Calculated properties

NWZr (space group P3m1), lattice parameters set to ZrWC values by PBEsol → θD from elastic constants 421.3 K
CaPd (space group Pm-3m), on the lattice of CaCd by PBEsol → θD from elastic constants 178.8 K
CHf₂P (space group P3̄m1) by PBEsol → θD from elastic constants 363.9 K
GaBAs2 (space group I-42d) by PBEsol → θD from elastic constants 458.4 K
Cl₃HNa₄ (space group Pm3̄m) by PET-OMAD-S (machine-learned potential) → θD from elastic constants 338.9 K
PdRuSi₂ (space group P4/mmm) by r²SCAN+SOC → θD from elastic constants 357.6 K
sudburyite (palladium antimonide) by r²SCAN → θD from elastic constants 238.2 K
NiAs-type nickel bismuthide by PBEsol → θD from elastic constants 242.4 K
TiSiO4 (space group F-43m) by PBEsol → θD from elastic constants 453.2 K
CaZnC2O6 (space group R-3) by PBEsol → θD from elastic constants 514.1 K
CaLa (space group P4/mmm) by PET-OMAD-S (machine-learned potential) → θD from elastic constants 125.0 K
STe₂Zn₃ (space group I4̄m2) by PBE → θD from elastic constants 243.1 K
B₆MoTa₂ (space group R3̄m) by PET-OMAD-S (machine-learned potential) → θD from elastic constants 641.5 K
MgGeN₂ (magnesium germanium nitride) (space group R3̄m) by PBEsol → θD from elastic constants 819.8 K
AlCo₂Ta (space group P4/mmm) by PBEsol → θD from elastic constants 436.3 K
SiTaC2 (space group R-3m) by PBEsol → θD from elastic constants 664.1 K